DFT results

With r²SCAN+U+rVV10, we obtain for FeNbO₂F₄ (P1, No. 1) a total magnetic moment per atom of 0.0 μB per atom.

With r²SCAN+rVV10, we obtain for Ti₂SnO₅ (Pbca, No. 61) a total magnetic moment per atom of 0.0 μB per atom.